formula; space group; case; theory; remark; result
Al6 Ca4 O13; I-43m; temperature: 300 K; r2SCAN; -; "50% thermal conductivity accumulation frequency 55 cm^-1; 90% thermal conductivity accumulation frequency 229 cm^-1"
film of Pb2ZrTiO6(110) [I4mm] [perovskite (100)] on CdS(100) [F-43m]; -; -; r2SCAN+rVV10 with HSE06 band edges; this method missed its lab check; electron barrier from CdS into Pb2ZrTiO6 1.11 eV
F1 Ti1; R-3m; -; HSE06; -; maximum absolute local magnetic moment on Ti (atomic-sphere integration) 0.61 Bohr magnetons
Au1 Pt2 V1; P4/mmm; -; r2SCAN+SOC; -; orbital magnetic moment of vanadium with spins along [0 1 −0.01] 0.055 Bohr magnetons